DFT results

low-density amorphous InGaZnO4 (5.53 g/cm³), O atom (of a hydroxyl; neighbours In at 2.10 Å (which has 5 O), In at 2.10 Å (6 O); H at 0.990 Å; 0.99 Å from the defect) at interstitial H (charge +1; as a hydroxyl; nearest metals Ga at 2.5 Å, In at 2.7 Å, In at 2.7 Å, In at 2.8 Å and Zn at 3.1 Å)
functional: r2SCAN with a full core hole
remark: such values missed their lab check; a learned potential made the glass
oxygen K-edge absorption threshold shift ΔE relative to the same atom in the absence of the defect: 1.14 eV
shift in the center of gravity of the O K-edge absorption relative to the same atom without the defect: 1.18 eV